Calculated properties

HSE12 gives RhSn$_{2}$ (Cmce, #64) (uniaxially strained by -2% along [100]) a theoretical band gap of 0.00 eV. Measurements on unstrained RhSn2 (C16, I4/mcm) find a band gap of 0 eV (a metal, no gap).

PBEsol+SOC predicts that Hf$_{5}$Cd$_{4}$Al (P4/mmm, #123) has a density of states within about 0.2 eV of the Fermi level of 0.886 states/eV per atom.

r²SCAN+D3(BJ) gives W2VS3Se3 (Cm) (-3% biaxial strain in the (100) plane) a density of states within about 0.2 eV of the Fermi level of 0.383 states/eV per atom, an energy relative to the unstrained cell of 16.63 meV/atom and a mean in-plane stress, positive in tension of -4.792 GPa.

PET-OMat-S (machine-learned potential) gives Mo$_{8}$Ir (I4/mmm, #139) a lowest optical phonon at the zone centre (negative if imaginary) of 79.43 cm⁻¹.